Calculated properties

crystal, space group, case, theory, remark, substitution energy [eV]
Tl3BO3, P63/m, "Si substituting for B, 1 in 4", MACE-MPA-0 (machine-learned potential), -, 0.44
Rb2Ag2ZrS2Se2, #5, "Zr-site Ta (Ta_Zr), 1 in every 4 substituted", PBEsol, -, 2.51
Y2Pd9Te, P4/mmm, "Bi substituting for Y, 1 in 4", HSE06, doubtful: it includes the strain energy of another functional's geometry, 2.58
Ba-Sr-Cu compound BaSrCu, #1, "Cu-site Au (Au_Cu) (site 2 of 2), 1 in every 12 substituted", r²SCAN, -, -1.47
Ti-Rh compound TiRh3, #221, "Ti-site Ru (Ru_Ti), 1 in every 8 substituted", r²SCAN, -, 2.61
ordered Sc0.5Al0.5N, #12, "Al-site Si (Si_Al) (site 3 of 3), 1 in every 8 substituted", vdW-DF2, doubtful: it includes the strain energy of another functional's geometry, 2.93
Sr2MgAg, P4/mmm, "Zn substituting for Mg, 1 in 8", PBEsol, -, -0.05
Ag2GaGeTe4, #82, "Ga-site Al (Al_Ga), 1 in every 4 substituted", MACE-MPA-0 (machine-learned potential), -, -0.29
ZrTeS4, #31, "S-site Br (Br_S) (site 1 of 4), 1 in every 16 substituted", LDA, doubtful: it includes the strain energy of another functional's geometry, 0.16
cobalt gold silicide (Co2AuSi4), #166, "Si-site Ge (Ge_Si) (10-fold site), 1 in every 16 substituted", PBEsol, -, 0.77
iron nickel sulfide (FeNi2S4), #141, "Ni-site Mn (Mn_Ni), 1 in every 8 substituted", PET-OMat-S (machine-learned potential), -, -0.58
ordered Sn0.25Ge0.75, #8, "Ge-site B (B_Ge) (site 10 of 12), 1 in every 36 substituted", PBEsol, -, 1.30
NiAs-type PtSn, P63/mmc, "Co substituting for Sn, 1 in 16", SevenNet-l3i5 (machine-learned potential), -, 1.96
Sb2AsS2, #12, "Sb-site Cr (Cr_Sb) (3-fold site), 1 in every 12 substituted", r2SCAN+rVV10, doubtful: it includes the strain energy of another functional's geometry, 0.33
platinum palladium selenide (Pt5PdSe12), #12, "Se-site Br (Br_Se) (site 4 of 4), 1 in every 24 substituted", r2SCAN+rVV10+SOC, doubtful: it includes the strain energy of another functional's geometry, 0.15
calcium gallium oxide (CaGa2O4), #227, "Ca-site Na (Na_Ca), 1 in every 4 substituted", optB86b-vdW, doubtful: it includes the strain energy of another functional's geometry, 4.65